First-principles data

compound; case; theory; shortest Ti-Ir distance from the solute [Å]; Ti solute charge from Bader analysis [e]; V_Voronoi of the Ti solute [Å³]
Ti segregated at the Σ3 (111)[1-10] symmetric tilt grain boundary in fcc Ir; lowest-energy site, one solute atom per 0.77 nm²; r2SCAN; 2.69; 1.62; 14.0